Compound, Space group, Functional, Remark, Result
Ta2Au3, P4/nmm, vdW-DF2, -, mean atomic volume 19 Å³ per atom
B2 zirconium cobalt, -, HSE, not the ground state, calculated energy gap 0.0 eV
TaNiSi, P-62m, mBEEF, -, calculated energy gap 0.0 eV
Hf2N2Se, P63/mmc, HISS, -, calculated energy gap 1.9 eV